Calculated properties

With r2SCAN molecular dynamics, we obtain for the recoil ejection of O from the surface of fluorinated α-Al2O3(0001), with 15.3 bridging F per nm² (kick 25° from the outward normal at a random open azimuth to the O atom, which has 4 O-Al bonds to the surface and lies 2.07 Å below the highest atom, 1.37 nm² cell at 0 K, one trajectory after a recoil of 20.51 eV) a height gained by the oxygen atom after 4.08 fs of 0.57 angstrom, a height gained by the oxygen atom after 8.01 fs of 1.03 angstrom, a height gained by the oxygen atom after 14.11 fs of 1.53 angstrom, a height gained by the oxygen atom after 23.73 fs of 2.01 angstrom, a height gained by the oxygen atom after 37.56 fs of 2.55 angstrom and a height gained by the oxygen atom after 51.92 fs of 3.06 angstrom.